DFT results

1. CuMnInSe3 (Cm): r²SCAN+rVV10 bulk modulus K 60 GPa
2. Na3Sc3TeS8 (R-3m): r2SCAN magnitude of e²qQ/h at the Sc site 2.06 MHz, maximum scandium nuclear quadrupole resonance (NQR) frequency 0.438 MHz, principal EFG component V_zz at the Te site -4.85 ×10²¹ V/m², EFG asymmetry parameter η at the Te site 0.00
3. HfZr2Pd (P4/mmm): r2SCAN bulk modulus K 121 GPa
4. Hf2IrPt (Cmcm): r2SCAN volume per atom 18.3 Å3/atom
5. Y3ZnN (Cmcm): r2SCAN nearest-neighbour bond length d(Y–N) 2.43 Å, nearest-neighbour bond length d(Y–Zn) 2.96 Å
6. PdGaAl (F-43m): r2SCAN elastic modulus c11 147 GPa, elastic modulus c12 105 GPa, elastic modulus c44 34.0 GPa
7. LaFeGe2 (P-1): r2SCAN shear modulus μ 42.6 GPa, elastic modulus (E) 110 GPa, lateral contraction ratio ν 0.28, ρ_calc 6.97 g/cc, bulk modulus (K) 84.6 GPa, universal anisotropy index A^U 0.35
8. Sc2ZrRh3 (P4/mmm): r2SCAN density of states at the Fermi level 0.64 per eV per atom
9. Hf8Pd3In (P4/mmm): r2SCAN absorptive part of the interband relative permittivity at 3 eV 16, absorptive part of the interband relative permittivity at 5 eV 11
10. La6P3TeSe2 (C2/m): r²SCAN+rVV10 principal EFG component V_zz at the Te site 0.98 ×10²¹ V/m², EFG asymmetry parameter η at the Te site 0.99, principal EFG component V_zz at the Se site -0.22 ×10²¹ V/m², EFG asymmetry parameter η at the Se site 0.79
11. NdCuS2 (P21/c): r2SCAN per-atom electron population of the occupied Nd(5d) states 1.9, per-atom electron population of the occupied Cu(3d) states 9.7, band center ε_3d − E_VBM of occupied Cu states -2.04 eV, per-atom electron population of the occupied S(3p) states 4.8, band center ε_3p − E_VBM of occupied S states -3.23 eV
12. Sr2GdOsO6 (P21/c): r2SCAN E_form -2.70 eV per atom